First-principles data

| Formula | Symmetry | Method | Result |
|---|---|---|---|
| NiPd5Al2 | Pbam | r2SCAN | states at the Fermi level per eV per atom of its element (Ni 3d) 1.45; states at the Fermi level per eV per atom of its element (Pd 4d) 0.27; states at the Fermi level per eV per atom of its element (Al 3p) 0.18 |
| C11H7N | P21 | r2SCAN+rVV10 | energy above hull 208 meV/atom; cohesive energy 5.51 eV/atom; density 1.37 g/cm³ |
| PuScTl2S4 | P2/m | r2SCAN+rVV10 | band centre from the valence band top (filled shells, Pu 5f) -0.64 eV; electrons per atom (filled shells, S 3p) 4.6; band centre from the valence band top (filled shells, S 3p) -3.09 eV |
| Cr3RbF9 | P6/mmm | r2SCAN+U | quadrupole coupling size (Cr) 18.1 MHz; highest NQR line (Cr) 9.18 MHz |
| Zr2MoIr | Fm-3m | r2SCAN | shear modulus 80.5 GPa; Young's modulus 211 GPa; Poisson ratio 0.31; density 10.9 g/cm³; hydrostatic bulk modulus 187 GPa; universal anisotropy index 0.40 |
| La3Pt2Ge3 | Cmcm | r2SCAN | resistivity times mean free path along worst axis 160 ×10⁻¹⁶ Ω m² |
| Nb8Ta3 | C2/m | r2SCAN | absorption of a small sphere in water (400 to 700 nm) 14 μm²/μm³; absorption of a small sphere in water (700 to 1350 nm) 4.4 μm²/μm³ |
| Pt2Rh3Fe2 | Cmmm | r2SCAN | electrons per atom (filled shells, Fe 3d) 6.5; band centre from the Fermi level (filled shells, Fe 3d) -3.38 eV; electrons per atom (filled shells, Rh 4d) 8.2; band centre from the Fermi level (filled shells, Rh 4d) -2.95 eV; electrons per atom (filled shells, Pt 5d) 9.0; band centre from the Fermi level (filled shells, Pt 5d) -3.43 eV |